{"compound": "CoAl(110) on LiAlO2(100) (γ-LiAlO2 structure)", "method": "r2SCAN+rVV10", "interfacial distance [angstrom]": 2.03}
{"compound": "Nb(110) on LiAlO2(100) (γ-LiAlO2 type)", "method": "r2SCAN+rVV10", "interfacial distance [angstrom]": 2.03}
{"compound": "Cu(111) on BaO-ended BaTiO3(001) (cubic perovskite type)", "method": "r2SCAN+rVV10", "interfacial distance [angstrom]": 3.27}
{"compound": "Sb(0001) on Al2O3(100) (β-gallia structure)", "method": "r2SCAN+rVV10", "interfacial distance [angstrom]": 3.24}